Calculated properties

Ga1 N1, complex formed by an interstitial hydrogen atom and a nitrogen self-interstitial, charge +1, spin 1/2, about C1 symmetry, nucleus: Ga with 4 N at 1.90 to 1.94 Å, 1.92 Å from the atom with the most spin
functional: PBEsol on HSE06 geometries
e²qQ/h for ⁶⁹Ga: 21.8 MHz
site spin magnetisation (Voronoi-cell integration): -0.002 electrons